Simulation summary

r²SCAN with half a core hole run on amorphous InGaZnO₄ generated with a cooling rate of 270 K/ps, O atom (neighbours Ga at 1.81 Å (which has 4 O), Ga at 1.82 Å (4 O), Zn at 2.00 Å (4 O); 2.37 Å from the defect) at an O vacancy (charge +2; the missing O was bonded to 1 In, 1 Ga and 1 Zn; nearest metals Zn at 2.0 Å, In at 2.3 Å, Ga at 2.5 Å, Zn at 3.1 Å and In at 3.3 Å), convolved with a 1 eV broadening function, energies calibrated on the observed peak of ZnO (remark: not checked against measurements; a learned potential made the glass) finished: peak cross-section of the O K-edge absorption (1st of 2 peaks) = 1.41 Mb, peak cross-section of the O K-edge absorption (2nd of 2 peaks) = 0.79 Mb